Within DFT-HSE06, Ti on the La site (Ti_La) in rhombohedral AlB₂LaO₆ [R3̄, #148] (1 out of 4) (remark: doubtful) is found to have a calculated width of the largest electronic gap close to E_F of 3.286 eV.
Within DFT-PBEsol, a neutral Co-on-Ga antisite (Co_Ga) (13-fold site) in rhombohedral CoGa₄Ir₂ [R3̄m, #166] (relative to the pure elements, supercell of 28 atoms) is found to have an E_f of 1.3 eV.
A (110)-oriented surface of orthorhombic AgCa₂N [Cmcm, #63] (thickness t = 10.4 Å) was studied in DFT-PBEsol, where its work function φ equals 2.6 eV.
A sheet of BSe [Fmm2] (4 layers) was studied in HSE06+D3, where its CBM depth below vacuum equals 2.8 eV.
The (110) surface of Ba4SrZn5 [P4/mmm] (11.2 Å film) was studied in DFT (LDA), where its work function φ equals 1.5 eV.
Within DFT-HSE06, the neutral Sc vacancy (V_Sc) in tetragonal AgPd₂Sc₂ [P4/mbm, #127] (calculated in a cell of 30 atoms) is found to have an electronic density of states near the Fermi level (within about 0.4 eV) of 0.447 states/eV per atom.
Within DFT-r2SCAN, a neutral Cu-on-Rh antisite (Cu_Rh) in cubic AlCuPdRh [F4̄3m, #216] (relative to the pure elements, supercell of 32 atoms) is found to have an E_f of 0.8 eV.
A (100)-oriented surface of orthorhombic Cu₂GeSTe₂ [Imm2, #44] (thickness t = 8.3 Å) was studied in PET-MAD-S 1.6 (machine-learned potential), where its surface energy per unit area equals 0.3 J/m2.
Within DFT-HSE06, Se on the Te site (Se_Te) in trigonal IrLa₆Te₂ [P31m, #157] (1 out of 6) is found to have a substitution energy E_sub of -0.2 eV.
The neutral Ge vacancy (V_Ge) in monoclinic C₃GeSi₃Sn [Pm, #6] (relative to the pure elements, supercell of 32 atoms) was studied in DFT-PBEsol, where its E_f equals 1.0 eV.
Within r2SCAN+SOC, Cs2K2HgSb2 [R-3m] is found to have a CBM effective mass of 0.30 m_e.
Within DFT (LDA), La5As4Bi [R-3m] is found to have an electronic density of states near the Fermi level (within about 0.4 eV) of 0.223 states/eV per atom.
Within DFT (LDA), orthorhombic Cd₂Cu₃MgY₃ [Amm2, #38] (remark: doubtful: it includes the strain energy of another functional's geometry) is found to have an E_mix (ref. MgYCu and CdYCu, both P6̄2m) of -7.912 meV atom⁻¹.
trigonal AlC₃Ta₂Ti₂ [P3m1, #156] was studied in MACE-MPA-0 (machine-learned potential), where its single-crystal elastic constant C44 equals 136.2 GPa and its polycrystalline Poisson's ratio ν (Hill average) equals 0.226.
Within PET-OMAD-S (machine-learned potential), SrGaN [P4/nmm] is found to have a Voigt–Reuss–Hill shear modulus of 38.72 GPa, a VRH-averaged elastic modulus E of 97.76 GPa, a single-crystal elastic constant C11 of 107.2 GPa, a single-crystal elastic constant C12 of 53.17 GPa, a single-crystal elastic constant C13 of 29.52 GPa and a single-crystal elastic constant C33 of 185.4 GPa.
Within r2SCAN+SOC, a (100)-oriented surface of tetragonal AuRh₂Zr₂ [P4/mbm, #127] (thickness t = 11.0 Å) (remark: doubtful: the cells may differ in a second way, such as a distortion that only some of them made, so their differences needn't come from the stated change) is found to have an electronic density of states near the Fermi level (within about 0.2 eV) of 0.527 states/eV per atom.
Pb on the In site (Pb_In) in orthorhombic In₂PPt₈ [Cmmm, #65] (1 out of 6) was studied in DFT-r2SCAN, where its cell parameter a equals 5.627 Å, its lattice parameter b equals 5.627 Å, its unit-cell edge length c equals 11.14 Å, its ⟨d⟩ from the doped site to its 12 NNs equals 2.884 Å and its volume change per atom equals 0.753 %.
A neutral Cu interstitial in La3Si2N3O4 [I-4m2] (60-atom cell, from the pure elements) was studied in PBEsol+D3(BJ) (remark: doubtful: it includes the strain energy of another functional's geometry), where its E_f equals 4.6 eV.
A (100)-oriented surface of tetragonal Al₃As₂P [I4̄m2, #119] (thickness t = 7.9 Å) was studied in HSE12, where its CBM depth below vacuum equals 4.1 eV.
Within PET-OMat-S (machine-learned potential), orthorhombic LaPdSiZn₂ [Imm2, #44] is found to have an average volume per atom of 19 A^3/atom.
Within DFT-HSE06, a (112̄0)-oriented surface of trigonal MgPbS₃Sn [P3m1, #156] (thickness t = 9.9 Å) is found to have a calculated bandgap of 1.1 eV.
Within HSE12, a (110)-oriented surface of thortveitite-type As₂Mn₂O₇ (thickness t = 5.2 Å) (remark: not the ground state) is found to have a calculated bandgap of 4.3 eV.
Within DFT-r2SCAN, a (112̄0)-oriented surface of rhombohedral P₂ScZr [R3̄m, #166] (thickness t = 5.5 Å) is found to have a surface energy per unit area of 1.7 J/m2.
Within AM05, Sb on the Mg site (Sb_Mg) (site 1 of 2) in rhombohedral Mg₂MnO₆Pb [R3, #146] (1 out of 8) (remark: doubtful: it includes the strain energy of another functional's geometry) is found to have a substitution energy E_sub of 2.5 eV.